First-principles data

At the HISS level, KUF6 (space group R-3) shows an elastic stiffness c44 of 4.10 GPa, a highest spin magnetic moment among all atomic sites of 0.855 Bohr magnetons, a polycrystalline Poisson's ratio ν (Hill average) of 0.290, a v_L (polycrystal) of 1.912 km s⁻¹, an isotropic aggregate V_S of 1.040 km s⁻¹ and a θ_D^el of 133.1 K.

According to evGW0@r2SCAN, BaYLiTe3 (space group P21/m) has a calculated bandgap of 2.0 eV.

According to r2SCAN+D3(BJ), BiF4 (space group P1) has a volume of 14 Å³ per atom.

At the PET-MAD-S 1.6 (machine-learned potential) level, PbHgSe2 (space group I-42d) (remark: without LO-TO splitting) shows a maximum zone-center phonon frequency (no LO-TO splitting) of 161 cm⁻¹.